monoclinic MgZn3Se4 (Cm) (Cm-type order, 42% pairs of dissimilar atoms) was studied in HSE06, where its volume equals 24 Å³/atom. Within HSE06, triclinic Zr8OsRu (P-1) (uniaxial strain ∥ [001]: -1.6%) is found to have a volume of 21 Å³/atom.